DFT results

AM05 run on BaMg₂Bi₂ (I4/mmm) (remark: doubtful: the gap is so narrow that the bands may be inverted) finished: harmonic mean of the directional hole effective masses = 0.071 m₀
r2SCAN meta-GGA run on La2Fe2GeSi (P4mm), neutral Ge-on-Si antisite, 24-atom cell finished: DOS near E_F (about ±0.4 eV) = 0.830 states/eV per atom